Simulation summary

r²SCAN+rVV10 gives ZnPbSi4N2 [P-6m2] a ρ_calc of 5.269 g/cm³, an average distance from each atom to its closest neighbor of 2.251 Å, a unit-cell edge length a of 2.940 Å, a length of lattice vector c of 17.38 Å and a mean distance d_avg of the 3 nearest atoms from the Si site of 2.215 Å.

PBEsol gives Cu2ZnGeS4 [Aem2] a ρ_calc of 4.480 g/cm³, an average distance from each atom to its closest neighbor of 2.261 Å, a unit-cell edge length a of 7.456 Å, a cell length b of 7.463 Å and a length of lattice vector c of 10.48 Å. In the lab, Cu2ZnGeS4 (orthorhombic, Pmn21) shows a density of 4.34 g/cm³.

r²SCAN+D3(BJ) predicts that VMo3S7Se [Cm] has a ρ_calc of 4.953 g/cm³, an average distance from each atom to its closest neighbor of 2.386 Å, a unit-cell edge length a of 25.06 Å, a cell length b of 3.186 Å, a length of lattice vector c of 5.527 Å and a ∠(a, c) of the conventional cell of 102.6 deg.

r²SCAN predicts that WCo4Al5 [P4/mmm] has a ρ_calc of 7.616 g/cm³, an average distance from each atom to its closest neighbor of 2.472 Å, a unit-cell edge length a of 2.803 Å, a length of lattice vector c of 15.38 Å and a mean distance d_avg of the 8 nearest atoms from the W site of 2.806 Å.

PBEsol predicts that Cs2SeO3 [P321] has a ρ_calc of 4.418 g/cm³, an average distance from each atom to its closest neighbor of 2.200 Å, a unit-cell edge length a of 6.604 Å, a length of lattice vector c of 7.817 Å and a mean distance d_avg of the 3 nearest atoms from the Se site of 1.714 Å.

r²SCAN+D3(BJ) gives WNb2S4Se2 [P-6m2] a ρ_calc of 5.994 g/cm³, an average distance from each atom to its closest neighbor of 2.489 Å, a unit-cell edge length a of 3.321 Å, a length of lattice vector c of 19.02 Å and a mean distance d_avg of the 6 nearest atoms from the Nb site of 2.468 Å.

r²SCAN gives Au3BiO6 [Cmmm] a ρ_calc of 10.71 g/cm³, an average distance from each atom to its closest neighbor of 2.069 Å, a unit-cell edge length a of 7.204 Å, a cell length b of 10.48 Å, a length of lattice vector c of 3.679 Å and an average first-shell bond length around the Au site of 2.143 Å.

r²SCAN+D3(BJ) gives Ti2V2SSe7 [P3m1] a ρ_calc of 5.175 g/cm³, an average distance from each atom to its closest neighbor of 2.507 Å, a unit-cell edge length a of 3.388 Å, a length of lattice vector c of 25.25 Å and a mean distance d_avg of the 6 nearest atoms from the V site of 2.484 Å.